| Crystal | Symmetry | System | Theory | Remark | Result |
|---|---|---|---|---|---|
| Sr<sub>6</sub>Ca<sub>3</sub>La<sub>5</sub> | Pm | - | WC | - | mean density of states in a window of roughly ±0.4 eV centred on E<sub>F</sub> 1.494 states/eV per atom; E<sub>mix</sub> (ref. Sr<sub>3</sub>Ca<sub>4</sub> and Sr<sub>3</sub>La<sub>4</sub>, both R3m) 44.33 meV atom⁻¹ |
| rock-salt InN(001) | Fm-3m | slab thickness = 4.7 Å | DFT-LDA | doubtful | work function Φ 4.65 eV |
| HfZr<sub>2</sub>N<sub>3</sub>(10-10) | P-3m1 | slab thickness = 8.3 Å | WC | - | calculated band gap 0.00 eV |
| TaWSi<sub>4</sub> | C2/m | - | PW91 | - | mean density of states in a window of roughly ±0.4 eV centred on E<sub>F</sub> 0.252 states/eV per atom |